Within DFT (r2SCAN), the Ba-Sr-Ca compound Ba<sub>2</sub>SrCa<sub>9</sub> (P4/mmm) is found to have an average Bader charge of Ba of 0.62 e, an average Bader charge of Sr of 0.88 e and an average Bader charge of Ca of -0.24 e.
the Sc-Nb compound Sc<sub>5</sub>Nb (Cmmm) was studied in DFT (r2SCAN), where its average Bader charge of Sc equals 0.68 e and its average Bader charge of Nb equals -3.41 e.
CoSn (C2/m) was studied in DFT (r2SCAN), where its average Bader charge of Co equals -0.26 e and its average Bader charge of Sn equals 0.26 e.
Within DFT (r2SCAN), type K europium pyrosilicate is found to have an average Bader charge of Eu of 2.19 e, an average Bader charge of Si of 3.31 e and an average Bader charge of O of -1.57 e.
aluminium diboride (P6/mmm) was studied in DFT (r2SCAN), where its average Bader charge of Al equals 2.32 e and its average Bader charge of B equals -1.16 e.
Within r2SCAN+U, cobalt(II) arsenate hydroxide (Pnnm) is found to have an average Bader charge of Co of 1.45 e, an average Bader charge of H of 0.58 e, an average Bader charge of As of 2.83 e and an average Bader charge of O of -1.26 e.
Within DFT (r2SCAN), the strontium palladium arsenide SrPd<sub>2</sub>As<sub>2</sub> (P4/mmm) is found to have an average Bader charge of Sr of 1.46 e, an average Bader charge of Pd of -0.26 e and an average Bader charge of As of -0.47 e.
Within DFT (r2SCAN), Pd4BiAs (P21/m) is found to have an average Bader charge of Pd of -0.16 e, an average Bader charge of Bi of 0.45 e and an average Bader charge of As of 0.19 e.
Within DFT (r2SCAN), the yttrium platinum gallium germanide YPt<sub>2</sub>GaGe (P4/nmm) is found to have an average Bader charge of Y of 1.84 e, an average Bader charge of Pt of -1.29 e, an average Bader charge of Ga of 0.42 e and an average Bader charge of Ge of 0.33 e.
Within DFT (r2SCAN), the hafnium zirconium antimonide Hf<sub>3</sub>Zr<sub>2</sub>Sb<sub>2</sub> (C2/m) is found to have an average Bader charge of Hf of 0.54 e, an average Bader charge of Zr of 0.87 e and an average Bader charge of Sb of -1.67 e.
the Sc-Ni-Ag compound Sc<sub>5</sub>Ni<sub>2</sub>Ag (I4/mcm) was studied in DFT (r2SCAN), where its average Bader charge of Sc equals 1.33 e, its average Bader charge of Ni equals -2.19 e and its average Bader charge of Ag equals -2.20 e.
the calcium zirconium selenide Ca<sub>6</sub>ZrSe<sub>8</sub> (Fm-3m) was studied in r2SCAN+rVV10, where its average Bader charge of Ca equals 1.50 e, its average Bader charge of Zr equals 2.11 e and its average Bader charge of Se equals -1.39 e.
Hf4SnC2S (P-6m2) was studied in DFT (r2SCAN), where its average Bader charge of Hf equals 1.74 e, its average Bader charge of Sn equals -0.99 e, its average Bader charge of C equals -2.28 e and its average Bader charge of S equals -1.43 e.
Within DFT (r2SCAN), CuTh<sub>2</sub>P<sub>3</sub>O<sub>12</sub> (C2/c) is found to have an average Bader charge of Cu of 0.69 e, an average Bader charge of Th of 2.97 e, an average Bader charge of P of 3.89 e and an average Bader charge of O of -1.53 e.
Within r2SCAN+rVV10, Pb<sub>2</sub>Rb<sub>2</sub>Se<sub>2</sub>S (C2/m) is found to have an average Bader charge of Rb of 0.80 e, an average Bader charge of Pb of 0.82 e, an average Bader charge of Se of -1.02 e and an average Bader charge of S of -1.21 e.
Within DFT (r2SCAN), Fe4Co8GaGe3 (R-3m) is found to have an average Bader charge of Fe of 0.42 e, an average Bader charge of Co of -0.19 e, an average Bader charge of Ga of 0.21 e and an average Bader charge of Ge of -0.11 e.
LiF (Fm-3m) was studied in DFT (r2SCAN), where its average Bader charge of Li equals 0.91 e and its average Bader charge of F equals -0.91 e.
the Ca-Zn-Ga compound Ca<sub>3</sub>Zn<sub>3</sub>Ga<sub>2</sub> (Cmcm) was studied in DFT (r2SCAN), where its average Bader charge of Ca equals 1.34 e, its average Bader charge of Zn equals -0.75 e and its average Bader charge of Ga equals -0.87 e.
La2Pt3Ge (Pmm2) was studied in DFT (r2SCAN), where its average Bader charge of La equals 1.68 e, its average Bader charge of Pt equals -1.08 e and its average Bader charge of Ge equals -0.11 e.
C<sub>9</sub>H<sub>12</sub>OS<sub>5</sub> (P-1) was studied in r2SCAN+rVV10, where its average Bader charge of C equals -0.03 e, its average Bader charge of H equals 0.06 e, its average Bader charge of O equals -1.13 e and its average Bader charge of S equals 0.14 e.
Within DFT (r2SCAN), the molybdenum aluminum silicide Mo<sub>6</sub>AlSi (Pm-3) is found to have an average Bader charge of Mo of -0.10 e, an average Bader charge of Al of 1.23 e and an average Bader charge of Si of -0.65 e.
Within DFT (r2SCAN), the Y-Au-Ga compound YAu<sub>2</sub>Ga<sub>2</sub> (I4/mmm) is found to have an average Bader charge of Y of 1.79 e, an average Bader charge of Au of -0.99 e and an average Bader charge of Ga of 0.10 e.
Sc<sub>8</sub>AsTe<sub>4</sub>Se<sub>3</sub> (R-3m) was studied in DFT (r2SCAN), where its average Bader charge of Sc equals 1.56 e, its average Bader charge of As equals -2.04 e, its average Bader charge of Te equals -1.36 e and its average Bader charge of Se equals -1.66 e.
the Hf-Zr-Pt-Cu compound HfZrPtCu (Amm2) was studied in DFT (r2SCAN), where its average Bader charge of Hf equals 1.68 e, its average Bader charge of Zr equals 1.58 e, its average Bader charge of Pt equals -2.08 e and its average Bader charge of Cu equals -1.18 e.
Within r2SCAN+U, Cr2RhWO8 (Cmmm) is found to have an average Bader charge of Cr of 1.96 e, an average Bader charge of Rh of 1.60 e, an average Bader charge of W of 3.24 e and an average Bader charge of O of -1.10 e.
the platinum titanium selenide PtTiSe<sub>4</sub> (P2/m) was studied in r2SCAN+rVV10, where its average Bader charge of Pt equals 0.17 e, its average Bader charge of Ti equals 1.75 e and its average Bader charge of Se equals -0.48 e.
C<sub>12</sub>H<sub>28</sub>B<sub>10</sub>Si<sub>2</sub> (C2/m) was studied in r2SCAN+rVV10, where its average Bader charge of Si equals 2.96 e, its average Bader charge of B equals 0.93 e, its average Bader charge of C equals -0.82 e and its average Bader charge of H equals -0.19 e.
Within DFT (r2SCAN), the indium ruthenium oxide InRuO<sub>4</sub> (P2<sub>1</sub>/c) is found to have an average Bader charge of In of 2.03 e, an average Bader charge of Ru of 2.18 e and an average Bader charge of O of -1.05 e.
Within DFT (r2SCAN), the scandium indium boride Sc<sub>2</sub>InB<sub>2</sub> (Cmmm) is found to have an average Bader charge of Sc of 1.50 e, an average Bader charge of In of -0.79 e and an average Bader charge of B of -1.10 e.
Within DFT (r2SCAN), Ba2GeO4 (P21/c) is found to have an average Bader charge of Ba of 1.60 e, an average Bader charge of Ge of 2.35 e and an average Bader charge of O of -1.39 e.
Within DFT (r2SCAN), the Sc-Hf-Al compound Sc<sub>2</sub>HfAl<sub>9</sub> (P4/mmm) is found to have an average Bader charge of Sc of 1.25 e, an average Bader charge of Hf of 0.72 e and an average Bader charge of Al of -0.36 e.
the copper cadmium bromide CuCdBr<sub>4</sub> (P2<sub>1</sub>/c) was studied in r2SCAN+U+rVV10, where its average Bader charge of Cu equals 0.82 e, its average Bader charge of Cd equals 1.07 e and its average Bader charge of Br equals -0.47 e.